DFT results

Task: estimate the PET-OMAD-S+D3(BJ) (machine-learned potential) result for SbSe2 (C2/m, no. 12) (biaxial ε∥ = +1%, (001) plane).
Answer: strain energy Es 1.407 meV/atom and mean biaxial stress (tension positive) 0.934 GPa

Task: estimate the PET-OMat-S (machine-learned potential) result for Al7Co2Nb2Ta (Cm, no. 8) (uniaxial strain ε = +0.75% along [010]).
Answer: strain energy Es 0.638 meV/atom and axial stress under uniaxial loading (tensile positive) 1.800 GPa

Task: estimate the GGA-PBEsol result for Zn4CdSe3Te2 (Cm, no. 8) (biaxial ε∥ = +1.6%, (001) plane).
Answer: strain energy Es 3.141 meV/atom and mean biaxial stress (tension positive) 1.218 GPa

Task: estimate the MACE-MPA-0 (machine-learned potential) result for CuCsBr3 (I4/mmm, no. 139) (uniaxial strain ε = +1.6% along [001]).
Answer: strain energy Es 0.466 meV/atom and axial stress under uniaxial loading (tensile positive) 0.270 GPa

Q: What does PET-OMAD-S (machine-learned potential) give for dolomite MgCaC2O6 (R-3, no. 148) (uniaxial strain ε = -0.8% along [11-20])?
A: The strain energy Es is 0.269 meV/atom and the axial stress under uniaxial loading (tensile positive) is -1.027 GPa.

Task: estimate the r2SCAN meta-GGA result for La2Ir4GeSi3 (P-4m2) (-2.4% biaxial strain in the (001) plane).
Answer: strain energy Es 18.42 meV/atom and mean biaxial stress (tension positive) -6.912 GPa

Task: estimate the SevenNet-0 (machine-learned potential) result for InPdF6 (P-1, no. 2) (uniaxial strain ε = -1.2% along [100]).
Answer: strain energy Es 0.135 meV/atom and axial stress under uniaxial loading (tensile positive) -0.255 GPa

Q: What does CHGNet 0.3.0 (machine-learned potential) give for Rh2NpGe2 (I4/mmm, no. 139) (biaxial ε∥ = +1%, (110) plane)?
A: The strain energy Es is 1.553 meV/atom and the mean biaxial stress (tension positive) is 1.367 GPa.

Task: estimate the PET-OMAD-S+D3(BJ) (machine-learned potential) result for c-BN ([110]–[001] shear strain: +2.4%).
Answer: strain energy Es 4.229 meV/atom and stress in shear 10.01 GPa

Task: estimate the PET-OMAD-S (machine-learned potential) result for scheelite-type HfGeO4 ([110]–[001] shear strain: +6.75%).
Answer: strain energy Es 10.69 meV/atom and stress in shear 4.788 GPa

Task: estimate the PET-OMat-S+D3(BJ) (machine-learned potential) result for GdAgOSe (P4/nmm) (+1.5% biaxial strain in the (001) plane).
Answer: strain energy Es 3.940 meV/atom and mean biaxial stress (tension positive) 2.244 GPa

Task: estimate the GGA-PBEsol result for AgCu2In5 (Cm) (-1.6% biaxial strain in the (001) plane).
Answer: strain energy Es 2.794 meV/atom and mean biaxial stress (tension positive) -1.369 GPa